DFT results

- monoclinic ZrO₂, N–F complex (N_O–F_O), charge -1, spin 1/2, on the O site with 4 Zr at a mean 2.21 Å and the O site with 3 Zr at a mean 2.09 Å, about C1 symmetry, nucleus: Zr with 7 O at 2.05 to 2.30 Å, 3.3 Å from the atom with the most spin: DD-PBE0 on HSE06 geometries (remark: hardly checked against measurements for such a metal; much of the isotropic part may be the PAW potential's error; the isotropic part is numerically unsure by about 3 MHz; the orbital term is left out, and may be large; the isotropic part lacks core polarization) isotropic ⁹¹Zr HFCC 13.1 MHz